First-principles data

- gaseous CoBr(CO)2, name: bromodicarbonylcobalt: binary-encounter-Bethe (BEB) theory on G0W0 levels//ωB97X-D3(BJ) (remark: not checked against measurements) electron-impact ionization rate coefficient (Maxwellian electrons, kT = 2 eV) 4.9e-16 m³/s, electron-impact ionization rate coefficient (Maxwellian electrons, kT = 3 eV) 3.4e-15 m³/s, electron-impact ionization rate coefficient (Maxwellian electrons, kT = 5 eV) 1.9e-14 m³/s, electron-impact ionization rate coefficient (Maxwellian electrons, kT = 10 eV) 9.1e-14 m³/s
- gaseous AlFBr, name: bromofluoroaluminium: binary-encounter-Bethe (BEB) theory on G0W0 levels//ωB97X-D3(BJ) (remark: not checked against measurements) electron-impact ionization rate coefficient (Maxwellian electrons, kT = 2 eV) 2.7e-16 m³/s, electron-impact ionization rate coefficient (Maxwellian electrons, kT = 3 eV) 2.1e-15 m³/s, electron-impact ionization rate coefficient (Maxwellian electrons, kT = 5 eV) 1.3e-14 m³/s, electron-impact ionization rate coefficient (Maxwellian electrons, kT = 10 eV) 6.3e-14 m³/s
- gaseous InH2(NMe3), name: dihydrido(trimethylamine)indium: binary-encounter-Bethe (BEB) theory on G0W0 levels//ωB97X-D3(BJ) (remark: not checked against measurements) electron-impact ionization rate coefficient (Maxwellian electrons, kT = 2 eV) 1.3e-15 m³/s, electron-impact ionization rate coefficient (Maxwellian electrons, kT = 3 eV) 6.5e-15 m³/s, electron-impact ionization rate coefficient (Maxwellian electrons, kT = 5 eV) 3.1e-14 m³/s, electron-impact ionization rate coefficient (Maxwellian electrons, kT = 10 eV) 1.3e-13 m³/s
- gaseous SnH3F, name: fluorotrihydridotin: binary-encounter-Bethe (BEB) theory on G0W0 levels//ωB97X-D3(BJ) (remark: not checked against measurements) electron-impact ionization rate coefficient (Maxwellian electrons, kT = 2 eV) 6.6e-17 m³/s, electron-impact ionization rate coefficient (Maxwellian electrons, kT = 3 eV) 7.5e-16 m³/s, electron-impact ionization rate coefficient (Maxwellian electrons, kT = 5 eV) 6.2e-15 m³/s, electron-impact ionization rate coefficient (Maxwellian electrons, kT = 10 eV) 3.7e-14 m³/s
- gaseous SbOCl3, name: trichlorooxoantimony: binary-encounter-Bethe (BEB) theory on G0W0 levels//ωB97X-D3(BJ) (remark: not checked against measurements) electron-impact ionization rate coefficient (Maxwellian electrons, kT = 2 eV) 2e-16 m³/s, electron-impact ionization rate coefficient (Maxwellian electrons, kT = 3 eV) 2.2e-15 m³/s, electron-impact ionization rate coefficient (Maxwellian electrons, kT = 5 eV) 1.7e-14 m³/s, electron-impact ionization rate coefficient (Maxwellian electrons, kT = 10 eV) 9.8e-14 m³/s
- gaseous Mo(CO)(PF3), name: carbonyl(trifluorophosphine)molybdenum: binary-encounter-Bethe (BEB) theory on G0W0 levels//ωB97X-D3(BJ) (remark: not checked against measurements; a ground state's spin is unsure) electron-impact ionization rate coefficient (Maxwellian electrons, kT = 2 eV) 1.2e-15 m³/s, electron-impact ionization rate coefficient (Maxwellian electrons, kT = 3 eV) 6.3e-15 m³/s, electron-impact ionization rate coefficient (Maxwellian electrons, kT = 5 eV) 2.9e-14 m³/s, electron-impact ionization rate coefficient (Maxwellian electrons, kT = 10 eV) 1.2e-13 m³/s
- gaseous InH3(NMe3), name: trihydrido(trimethylamine)indium: binary-encounter-Bethe (BEB) theory on G0W0 levels//ωB97X-D3(BJ) (remark: not checked against measurements) electron-impact ionization rate coefficient (Maxwellian electrons, kT = 2 eV) 5e-16 m³/s, electron-impact ionization rate coefficient (Maxwellian electrons, kT = 3 eV) 3.8e-15 m³/s, electron-impact ionization rate coefficient (Maxwellian electrons, kT = 5 eV) 2.4e-14 m³/s, electron-impact ionization rate coefficient (Maxwellian electrons, kT = 10 eV) 1.2e-13 m³/s
- gaseous B(NH2)(NHtBu)2, name: aminobis(tert-butylamino)borane: binary-encounter-Bethe (BEB) theory on G0W0 levels//ωB97X-D3(BJ) (remark: not checked against measurements) electron-impact ionization rate coefficient (Maxwellian electrons, kT = 2 eV) 8.9e-16 m³/s, electron-impact ionization rate coefficient (Maxwellian electrons, kT = 3 eV) 6.8e-15 m³/s, electron-impact ionization rate coefficient (Maxwellian electrons, kT = 5 eV) 4.4e-14 m³/s, electron-impact ionization rate coefficient (Maxwellian electrons, kT = 10 eV) 2.3e-13 m³/s
- gaseous InF3(py), name: trifluoro(pyridine)indium: binary-encounter-Bethe (BEB) theory on G0W0 levels//ωB97X-D3(BJ) (remark: not checked against measurements) electron-impact ionization rate coefficient (Maxwellian electrons, kT = 2 eV) 1.8e-16 m³/s, electron-impact ionization rate coefficient (Maxwellian electrons, kT = 3 eV) 2e-15 m³/s, electron-impact ionization rate coefficient (Maxwellian electrons, kT = 5 eV) 1.7e-14 m³/s, electron-impact ionization rate coefficient (Maxwellian electrons, kT = 10 eV) 1.1e-13 m³/s
- gaseous Sc(NH2)(OiPr)2, name: amidodiisopropoxoscandium: binary-encounter-Bethe (BEB) theory on G0W0 levels//ωB97X-D3(BJ) (remark: not checked against measurements) electron-impact ionization rate coefficient (Maxwellian electrons, kT = 2 eV) 7e-16 m³/s, electron-impact ionization rate coefficient (Maxwellian electrons, kT = 3 eV) 5.6e-15 m³/s, electron-impact ionization rate coefficient (Maxwellian electrons, kT = 5 eV) 3.7e-14 m³/s, electron-impact ionization rate coefficient (Maxwellian electrons, kT = 10 eV) 1.9e-13 m³/s
- gaseous SiMeBr3, name: tribromo(methyl)silane: binary-encounter-Bethe (BEB) theory on G0W0 levels//ωB97X-D3(BJ) (remark: not checked against measurements) electron-impact ionization rate coefficient (Maxwellian electrons, kT = 2 eV) 4.8e-16 m³/s, electron-impact ionization rate coefficient (Maxwellian electrons, kT = 3 eV) 4.3e-15 m³/s, electron-impact ionization rate coefficient (Maxwellian electrons, kT = 5 eV) 2.9e-14 m³/s, electron-impact ionization rate coefficient (Maxwellian electrons, kT = 10 eV) 1.4e-13 m³/s
- gaseous B(CF3)3, name: tris(trifluoromethyl)borane: binary-encounter-Bethe (BEB) theory on G0W0 levels//ωB97X-D3(BJ) (remark: not checked against measurements) electron-impact ionization rate coefficient (Maxwellian electrons, kT = 2 eV) 2.8e-17 m³/s, electron-impact ionization rate coefficient (Maxwellian electrons, kT = 3 eV) 5.1e-16 m³/s, electron-impact ionization rate coefficient (Maxwellian electrons, kT = 5 eV) 6.6e-15 m³/s, electron-impact ionization rate coefficient (Maxwellian electrons, kT = 10 eV) 5.8e-14 m³/s
- gaseous S3, name: trisulfur: binary-encounter-Bethe (BEB) theory on G0W0 levels//ωB97X-D3(BJ) (remark: not checked against measurements) electron-impact ionization rate coefficient (Maxwellian electrons, kT = 2 eV) 4.9e-16 m³/s, electron-impact ionization rate coefficient (Maxwellian electrons, kT = 3 eV) 3.6e-15 m³/s, electron-impact ionization rate coefficient (Maxwellian electrons, kT = 5 eV) 2.1e-14 m³/s, electron-impact ionization rate coefficient (Maxwellian electrons, kT = 10 eV) 9.4e-14 m³/s
- gaseous Rh(CO)(PH3), name: carbonyl(phosphine)rhodium: binary-encounter-Bethe (BEB) theory on G0W0 levels//ωB97X-D3(BJ) (remark: not checked against measurements) electron-impact ionization rate coefficient (Maxwellian electrons, kT = 2 eV) 1.2e-15 m³/s, electron-impact ionization rate coefficient (Maxwellian electrons, kT = 3 eV) 6.6e-15 m³/s, electron-impact ionization rate coefficient (Maxwellian electrons, kT = 5 eV) 3.1e-14 m³/s, electron-impact ionization rate coefficient (Maxwellian electrons, kT = 10 eV) 1.3e-13 m³/s
- gaseous Sn(SH)4, name: tetrakis(sulfanyl)tin: binary-encounter-Bethe (BEB) theory on G0W0 levels//ωB97X-D3(BJ) (remark: not checked against measurements) electron-impact ionization rate coefficient (Maxwellian electrons, kT = 2 eV) 7.7e-16 m³/s, electron-impact ionization rate coefficient (Maxwellian electrons, kT = 3 eV) 6e-15 m³/s, electron-impact ionization rate coefficient (Maxwellian electrons, kT = 5 eV) 3.6e-14 m³/s, electron-impact ionization rate coefficient (Maxwellian electrons, kT = 10 eV) 1.7e-13 m³/s
- gaseous V(NHMe)4, name: tetrakis(methylamido)vanadium: binary-encounter-Bethe (BEB) theory on G0W0 levels//ωB97X-D3(BJ) (remark: not checked against measurements) electron-impact ionization rate coefficient (Maxwellian electrons, kT = 2 eV) 1.3e-15 m³/s, electron-impact ionization rate coefficient (Maxwellian electrons, kT = 3 eV) 8.2e-15 m³/s, electron-impact ionization rate coefficient (Maxwellian electrons, kT = 5 eV) 4.5e-14 m³/s, electron-impact ionization rate coefficient (Maxwellian electrons, kT = 10 eV) 2.1e-13 m³/s
- gaseous MgClI, name: chloroiodomagnesium: binary-encounter-Bethe (BEB) theory on G0W0 levels//ωB97X-D3(BJ) (remark: not checked against measurements) electron-impact ionization rate coefficient (Maxwellian electrons, kT = 2 eV) 4.9e-16 m³/s, electron-impact ionization rate coefficient (Maxwellian electrons, kT = 3 eV) 3.8e-15 m³/s, electron-impact ionization rate coefficient (Maxwellian electrons, kT = 5 eV) 2.3e-14 m³/s, electron-impact ionization rate coefficient (Maxwellian electrons, kT = 10 eV) 1e-13 m³/s
- gaseous CoCl(NH2), name: amidochlorocobalt: binary-encounter-Bethe (BEB) theory on G0W0 levels//ωB97X-D3(BJ) (remark: not checked against measurements) electron-impact ionization rate coefficient (Maxwellian electrons, kT = 2 eV) 2.5e-16 m³/s, electron-impact ionization rate coefficient (Maxwellian electrons, kT = 3 eV) 2e-15 m³/s, electron-impact ionization rate coefficient (Maxwellian electrons, kT = 5 eV) 1.3e-14 m³/s, electron-impact ionization rate coefficient (Maxwellian electrons, kT = 10 eV) 6.6e-14 m³/s
- gaseous Sc(NEtMe)2(OH), name: bis(ethylmethylamido)(hydroxo)scandium: binary-encounter-Bethe (BEB) theory on G0W0 levels//ωB97X-D3(BJ) (remark: not checked against measurements) electron-impact ionization rate coefficient (Maxwellian electrons, kT = 2 eV) 1.2e-15 m³/s, electron-impact ionization rate coefficient (Maxwellian electrons, kT = 3 eV) 7.7e-15 m³/s, electron-impact ionization rate coefficient (Maxwellian electrons, kT = 5 eV) 4.4e-14 m³/s, electron-impact ionization rate coefficient (Maxwellian electrons, kT = 10 eV) 2.2e-13 m³/s